We ran ωB97M-V//r2SCAN+rVV10 on the reaction SiHCl(g) → SiHCl* (addition to dangling bonds; the Si atom bridges the two sites) at two bonded surface atoms (bare Si and bare C) on otherwise H-terminated 4H-SiC(11-20) (1.07 nm² cell) (remark: not checked against measurements) and found that its reaction energy (from the separated reactants to the product) is -2.74 eV.

We ran r2SCAN on HSE06 geometries on the In vacancy (V_In) in indium gallium zinc oxide (InGaZnO4) [P2/m, no. 10] (Ga and Zn ordered in rows, charge -1, spin 1, on the In site with 6 O at a mean 2.19 Å, about C2h symmetry, nucleus: In with 6 O at 2.09 to 2.26 Å, 2.23 Å from the atom with the most spin, mean of 4 alike) (remark: this charge is never the stable one; the isotropic part lacks core polarization) and found that its isotropic ¹¹⁵In hyperfine coupling a is -41.5 MHz and its axial ¹¹⁵In hyperfine coupling b (A∥ = a + 2b) is -1.22 MHz.